DFT (r2SCAN) predicts that V4SrK2O12 in P4/nbm has a modulus of the strontium nuclear quadrupole coupling e²Qq/h of 7.89 MHz, a highest nuclear quadrupole resonance frequency of strontium of 1.32 MHz, an electric field gradient Vzz at V of -4.38 ×10²¹ V/m², an asymmetry parameter of the electric field gradient at V of 0.48, a modulus of the vanadium nuclear quadrupole coupling e²Qq/h of 5.51 MHz and a highest nuclear quadrupole resonance frequency of vanadium of 1.15 MHz.
r²SCAN+rVV10 predicts that RhSrBaAs in Amm2 has a modulus of the strontium nuclear quadrupole coupling e²Qq/h of 37.7 MHz, a highest nuclear quadrupole resonance frequency of strontium of 6.14 MHz, an electric field gradient Vzz at Rh of -20.0 ×10²¹ V/m², an asymmetry parameter of the electric field gradient at Rh of 0.08, an electric field gradient Vzz at As of -6.07 ×10²¹ V/m² and an asymmetry parameter of the electric field gradient at As of 0.22.
DFT (r2SCAN) gives NbNaCsOF5 in Pbcn a modulus of the niobium nuclear quadrupole coupling e²Qq/h of 90.5 MHz, a highest nuclear quadrupole resonance frequency of niobium of 15.0 MHz, an electric field gradient Vzz at O of -4.62 ×10²¹ V/m², an asymmetry parameter of the electric field gradient at O of 0.18, a modulus of the oxygen nuclear quadrupole coupling e²Qq/h of 2.86 MHz and a highest nuclear quadrupole resonance frequency of oxygen of 0.852 MHz.
DFT (r2SCAN) gives ScCoRh2Ga4 in R-3m a modulus of the cobalt nuclear quadrupole coupling e²Qq/h of 3.59 MHz, a highest nuclear quadrupole resonance frequency of cobalt of 0.752 MHz, an electric field gradient Vzz at Rh of -0.98 ×10²¹ V/m² and an asymmetry parameter of the electric field gradient at Rh of 0.30.
DFT (r2SCAN) predicts that GaY4Se2S in P2/m has a modulus of the sulfur nuclear quadrupole coupling e²Qq/h of 2.41 MHz and a highest nuclear quadrupole resonance frequency of sulfur of 1.25 MHz.
r²SCAN+rVV10 gives ScCuCsCl5 in C2/c a modulus of the copper nuclear quadrupole coupling e²Qq/h of 5.53 MHz, a highest nuclear quadrupole resonance frequency of copper of 2.79 MHz, an electric field gradient Vzz at Sc of -1.30 ×10²¹ V/m², an asymmetry parameter of the electric field gradient at Sc of 0.46, a modulus of the scandium nuclear quadrupole coupling e²Qq/h of 6.93 MHz and a highest nuclear quadrupole resonance frequency of scandium of 1.45 MHz.
r²SCAN+rVV10 predicts that C8H9CuF8N4Sb in P4/nmm has a modulus of the nitrogen nuclear quadrupole coupling e²Qq/h of 3.29 MHz and a highest nuclear quadrupole resonance frequency of nitrogen of 2.84 MHz.
r²SCAN+U predicts that CoBa2F6 in Cmce has a modulus of the cobalt nuclear quadrupole coupling e²Qq/h of 94.4 MHz and a highest nuclear quadrupole resonance frequency of cobalt of 18.5 MHz.
DFT (r2SCAN) predicts that Ir5Sc2B2P in P4/mbm has a modulus of the boron nuclear quadrupole coupling e²Qq/h of 0.483 MHz, a highest nuclear quadrupole resonance frequency of boron of 0.245 MHz, an electric field gradient Vzz at P of -1.29 ×10²¹ V/m² and an asymmetry parameter of the electric field gradient at P of 0.00.
DFT (r2SCAN) predicts that Cs2Be3S4 in Ibam has a modulus of the sulfur nuclear quadrupole coupling e²Qq/h of 5.61 MHz and a highest nuclear quadrupole resonance frequency of sulfur of 3.10 MHz.
DFT (r2SCAN) gives AlZn3Ag4Sr2 in P-4m2 a modulus of the aluminum nuclear quadrupole coupling e²Qq/h of 3.85 MHz and a highest nuclear quadrupole resonance frequency of aluminum of 1.15 MHz.
DFT (r2SCAN) predicts that Ba2Ag3ZnAl4 in P-4m2 has a modulus of the zinc nuclear quadrupole coupling e²Qq/h of 3.22 MHz and a highest nuclear quadrupole resonance frequency of zinc of 0.966 MHz.
r²SCAN+rVV10 predicts that CuLaTe2 in P2_1/c has a modulus of the copper nuclear quadrupole coupling e²Qq/h of 5.82 MHz and a highest nuclear quadrupole resonance frequency of copper of 3.00 MHz.
DFT (r2SCAN) gives Zn15Ni2Ca2 in R-3m a modulus of the nickel nuclear quadrupole coupling e²Qq/h of 5.66 MHz and a highest nuclear quadrupole resonance frequency of nickel of 2.83 MHz.
DFT (r2SCAN) gives Ba2Pd2Sn in Immm a modulus of the palladium nuclear quadrupole coupling e²Qq/h of 159 MHz, a highest nuclear quadrupole resonance frequency of palladium of 46.5 MHz, an electric field gradient Vzz at Sn of -9.04 ×10²¹ V/m² and an asymmetry parameter of the electric field gradient at Sn of 0.24.
DFT (r2SCAN) gives Al2RhFe in P4/mmm a modulus of the aluminum nuclear quadrupole coupling e²Qq/h of 2.12 MHz and a highest nuclear quadrupole resonance frequency of aluminum of 0.637 MHz.
DFT (r2SCAN) gives InRuCsH6 in P312 a modulus of the ruthenium nuclear quadrupole coupling e²Qq/h of 1.19 MHz, a highest nuclear quadrupole resonance frequency of ruthenium of 0.356 MHz, an electric field gradient Vzz at In of 28.6 ×10²¹ V/m², an asymmetry parameter of the electric field gradient at In of 0.00, a modulus of the indium nuclear quadrupole coupling e²Qq/h of 534 MHz and a highest nuclear quadrupole resonance frequency of indium of 88.9 MHz.
r²SCAN+rVV10 predicts that Cs3Bi2Br6Cl3 in P-3m1 has a modulus of the bromine nuclear quadrupole coupling e²Qq/h of 198 MHz, a highest nuclear quadrupole resonance frequency of bromine of 99.2 MHz, an electric field gradient Vzz at Cl of 10.3 ×10²¹ V/m², an asymmetry parameter of the electric field gradient at Cl of 0.01, a modulus of the chlorine nuclear quadrupole coupling e²Qq/h of 20.3 MHz and a highest nuclear quadrupole resonance frequency of chlorine of 10.1 MHz.
DFT (r2SCAN) gives CaSrSiO4 in P2_1/m a modulus of the calcium nuclear quadrupole coupling e²Qq/h of 2.65 MHz, a highest nuclear quadrupole resonance frequency of calcium of 0.551 MHz, an electric field gradient Vzz at Si of 1.02 ×10²¹ V/m² and an asymmetry parameter of the electric field gradient at Si of 0.51.
r²SCAN+rVV10 predicts that C20H36I2N4NiO2 in P-1 has a modulus of the oxygen nuclear quadrupole coupling e²Qq/h of 11.7 MHz, a highest nuclear quadrupole resonance frequency of oxygen of 3.15 MHz, an electric field gradient Vzz at I of 52.6 ×10²¹ V/m², an asymmetry parameter of the electric field gradient at I of 0.31, a modulus of the iodine nuclear quadrupole coupling e²Qq/h of 875 MHz and a highest nuclear quadrupole resonance frequency of iodine of 258 MHz.
DFT (r2SCAN) predicts that Ni2Fe2W in C2/m has a modulus of the nickel nuclear quadrupole coupling e²Qq/h of 6.53 MHz and a highest nuclear quadrupole resonance frequency of nickel of 3.31 MHz.
DFT (r2SCAN) gives GdCuSi in P63/mmc a modulus of the copper nuclear quadrupole coupling e²Qq/h of 35.8 MHz, a highest nuclear quadrupole resonance frequency of copper of 17.9 MHz, an electric field gradient Vzz at Si of -0.13 ×10²¹ V/m² and an asymmetry parameter of the electric field gradient at Si of 0.00.
DFT (r2SCAN) predicts that Ta3Pt2N in P4132 has a modulus of the nitrogen nuclear quadrupole coupling e²Qq/h of 0.437 MHz and a highest nuclear quadrupole resonance frequency of nitrogen of 0.327 MHz.
DFT (r2SCAN) predicts that KRbCO3 in C2/c has a modulus of the potassium nuclear quadrupole coupling e²Qq/h of 0.903 MHz, a highest nuclear quadrupole resonance frequency of potassium of 0.472 MHz, an electric field gradient Vzz at C of 3.07 ×10²¹ V/m² and an asymmetry parameter of the electric field gradient at C of 0.00.